Simulation summary

formula	system	method	remark	q(E_F = E_VBM), Si [e]	stable charge state with the Fermi level at the conduction band minimum of Si [e]
interstitial O atom near the interface of a SiO2 layer on Si(110)	depth 5.7 Å in a-SiO2 from interface 2, q = 0: 1 H and 1 O neighbours, q = -2: 1 H and 1 Si neighbours	HISS	one site in one model; shallow levels aren't counted; the defect moves or rebonds away from this site	0.00	-2